Simulation summary

Compound; Space group; Method; Electron mass (along c) [m_e]; Electron mass (along b) [m_e]; Electron mass (normal to the bc plane) [m_e]
ordered Sr1.5Ca0.5PaN3; C2/m; r2SCAN meta-GGA; 0.44; 0.50; 1.9